Crystal  Space group  Case  Functional  Remark  Result
Hg4Zn3Se2Te5  R3m  -  PET-OMat-S (machine-learned potential)  -  G_Hill 16.11 GPa; modulus of elasticity (Hill average) 42.43 GPa; C11 61.79 GPa; C12 26.76 GPa; C13 24.02 GPa; C33 74.60 GPa
BaLa₂Ir  R3̄m  on the lattice of BaLa2Co  PET-OMat-S (machine-learned potential)  -  G_Hill 8.52 GPa; modulus of elasticity (Hill average) 22.69 GPa; C11 51.17 GPa; C12 14.71 GPa; C13 11.21 GPa; C33 31.16 GPa
Cu₂ZnBr₂I₂  P1  -  PET-MAD-S 1.6 (machine-learned potential)  -  G_Hill 12.16 GPa; modulus of elasticity (Hill average) 31.55 GPa; Poisson's ratio νH in the Hill approximation 0.297; polycrystalline longitudinal sound velocity 2.875 km/s; aggregate shear-wave velocity VS 1.544 km/s; Debye temperature (elastic) 168.6 K
Sr₃Si₂O₇  I4/mmm  -  SevenNet-0 (machine-learned potential)  -  G_Hill 85.61 GPa; modulus of elasticity (Hill average) 213.4 GPa; maximum phonon frequency at Γ (simulation cell) 734.2 cm-1; Poisson's ratio νH in the Hill approximation 0.246; polycrystalline longitudinal sound velocity 6.965 km/s; aggregate shear-wave velocity VS 4.042 km/s
PdNiAu₆  I4/mmm  -  EAM (force field)  -  G_Hill 33.76 GPa; modulus of elasticity (Hill average) 94.95 GPa; C11 195.2 GPa; C12 156.4 GPa; C13 156.4 GPa; C33 188.6 GPa
HfPt₂S₆  P3̄1m  -  MACE-MPA-0+D3(BJ) (machine-learned potential)  -  G_Hill 15.19 GPa; modulus of elasticity (Hill average) 40.79 GPa; C11 109.5 GPa; C12 56.96 GPa; C13 27.30 GPa; C33 34.03 GPa
NaMnAsO₄  I4̄  -  PBEsol  -  G_Hill 14.94 GPa; modulus of elasticity (Hill average) 39.40 GPa; C11 56.13 GPa; C12 32.55 GPa; C13 29.47 GPa; C33 38.88 GPa
ordered Zr₀.₅Ti₀.₅FeIrGa  P4̄m2  -  MACE-MPA-0 (machine-learned potential)  -  G_Hill 69.19 GPa; modulus of elasticity (Hill average) 183.5 GPa; C11 288.8 GPa; C12 89.27 GPa; C13 156.1 GPa; C33 205.7 GPa
Hf₃PbC₂  P6₃/mmc  -  PET-MAD-S 1.6 (machine-learned potential)  -  G_Hill 102.1 GPa; modulus of elasticity (Hill average) 249.6 GPa; C11 293.5 GPa; C12 78.03 GPa; C13 80.65 GPa; C33 281.5 GPa
CsKCu2C4  P4/mmm  -  SevenNet-0 (machine-learned potential)  -  G_Hill 16.38 GPa; modulus of elasticity (Hill average) 41.17 GPa; C11 26.11 GPa; C12 11.02 GPa; C13 -5.60 GPa; C33 304.3 GPa
CuRhNi₂Al₂  Amm2  -  MACE-MPA-0 (machine-learned potential)  -  G_Hill 62.49 GPa; modulus of elasticity (Hill average) 165.4 GPa; Poisson's ratio νH in the Hill approximation 0.323; polycrystalline longitudinal sound velocity 5.673 km/s; aggregate shear-wave velocity VS 2.899 km/s; Debye temperature (elastic) 415.9 K
La6GePb2  Amm2  -  SevenNet-0 (machine-learned potential)  doubtful  G_Hill 6.20 GPa; modulus of elasticity (Hill average) 17.78 GPa; Poisson's ratio νH in the Hill approximation 0.434; polycrystalline longitudinal sound velocity 2.711 km/s; aggregate shear-wave velocity VS 0.926 km/s; Debye temperature (elastic) 97.07 K
Sc₃FeN  Pm3̄m  -  PET-OMat-S (machine-learned potential)  -  G_Hill 60.02 GPa; modulus of elasticity (Hill average) 148.5 GPa; C11 174.4 GPa; C12 53.88 GPa; C44 59.87 GPa; Poisson's ratio νH in the Hill approximation 0.237
C₆H₆In₂F₂O₄  P1̄  -  SevenNet-0+D3(BJ) (machine-learned potential)  -  G_Hill 9.66 GPa; modulus of elasticity (Hill average) 25.45 GPa; Poisson's ratio νH in the Hill approximation 0.317
LaTa2Sn2  I4/mmm  -  PET-OMAD-S (machine-learned potential)  -  G_Hill 42.08 GPa; modulus of elasticity (Hill average) 111.9 GPa; C11 129.7 GPa; C12 113.3 GPa; C13 71.70 GPa; C33 214.7 GPa
Ca₂CdSbBi  Cmc2₁  -  MACE-MPA-0 (machine-learned potential)  -  G_Hill 20.29 GPa; modulus of elasticity (Hill average) 51.08 GPa; Poisson's ratio νH in the Hill approximation 0.259; polycrystalline longitudinal sound velocity 3.315 km/s; aggregate shear-wave velocity VS 1.890 km/s; Debye temperature (elastic) 199.9 K
Li2CaMgBr6  R3  -  PBEsol  -  G_Hill 13.16 GPa; modulus of elasticity (Hill average) 34.09 GPa; C11 43.67 GPa; C12 18.80 GPa; C13 19.45 GPa
ordered ScTe₀.₅S₀.₅  P4/mmm  on the lattice of Sc2TeSe  PET-OMAD-S (machine-learned potential)  -  G_Hill 37.75 GPa; modulus of elasticity (Hill average) 95.70 GPa; C11 116.8 GPa; C12 69.52 GPa; C13 18.92 GPa; C33 169.7 GPa
TiPd  P4/nmm  on the lattice of TiAg  PET-MAD-S 1.6 (machine-learned potential)  -  G_Hill 30.71 GPa; modulus of elasticity (Hill average) 81.37 GPa; C11 146.1 GPa; C12 19.81 GPa; C13 68.80 GPa; C33 90.63 GPa
Cu₈AgAu  P2/m  -  PET-OMat-S (machine-learned potential)  -  G_Hill 39.31 GPa; modulus of elasticity (Hill average) 107.2 GPa; Poisson's ratio νH in the Hill approximation 0.364; polycrystalline longitudinal sound velocity 4.250 km/s; aggregate shear-wave velocity VS 1.965 km/s; Debye temperature (elastic) 278.4 K
Mn₂Al  I4/mmm  -  MACE-MPA-0 (machine-learned potential)  -  G_Hill 84.86 GPa; modulus of elasticity (Hill average) 214.3 GPa; C11 249.5 GPa; C12 81.45 GPa; C13 126.6 GPa; C33 186.9 GPa
Sc₂InO  R3̄m  -  MACE-MPA-0 (machine-learned potential)  -  G_Hill 51.52 GPa; modulus of elasticity (Hill average) 131.7 GPa; C11 182.2 GPa; C12 74.01 GPa; C13 57.27 GPa; C33 154.6 GPa
ScAgIn₂  Fm3̄m  -  PBEsol  -  G_Hill 21.84 GPa; modulus of elasticity (Hill average) 59.70 GPa; C11 97.30 GPa; C12 63.39 GPa; C44 25.87 GPa; Poisson's ratio νH in the Hill approximation 0.367
C₆H₆Ga₂F₂O₄  P1̄  -  SevenNet-0+D3(BJ) (machine-learned potential)  -  G_Hill 10.47 GPa; modulus of elasticity (Hill average) 27.12 GPa; Poisson's ratio νH in the Hill approximation 0.295